DFT results

Calculations on Sn5SSe2Te2 (space group R-3m, no. 166) with SOGGA11-X (remark: doubtful) yield a calculated bandgap energy of 0.82 eV.
With r2SCAN+D4, we obtain for CaMgS2 (space group P4/mmm, no. 123) a calculated bandgap energy of 2.80 eV.
With HISS, we obtain for Sc6NiRu2Ir3 (space group C2/m, no. 12) a calculated bandgap energy of 0.00 eV.
Calculations on ScZr4 (space group I4/m, no. 87) with HSEsol yield a calculated bandgap energy of 0.00 eV.
With HSE06, we obtain for Hf2Au3Cu (space group P4mm) a calculated bandgap energy of 0.00 eV.
Calculations on CdNi2Si2 (space group I4/mmm, no. 139) with HISS yield a calculated bandgap energy of 0.00 eV.
Calculations on Mn2FeSi (space group F-43m, no. 216) (cell parameters taken from Mn2FeGe) with HSE06 yield a calculated bandgap energy of 0.00 eV.
Calculations on InAl2N3 (space group P3m1) (+3% uniaxial strain along [0001], other dimensions held) with HSE06 yield a calculated bandgap energy of 2.01 eV.